First-principles data

Calculations on Sc2ZrSe4 (Cmmm) with DFT (r2SCAN) yield an electrical resistivity at 300 K of 62.4 uOhm cm.

Calculations on TaRu$_{3}$ (#139) (keeping the WRu$_{3}$ lattice) with DFT (r2SCAN) yield an electrical resistivity at 300 K of 15.3 uOhm cm.